Calculated properties

## TaSbO5 in P2/m, +2.4% biaxial strain in the (001) plane, other dimensions held
PBE results
elastic strain energy: 22.41 meV atom⁻¹
mean biaxial stress (tension positive): 10.27 GPa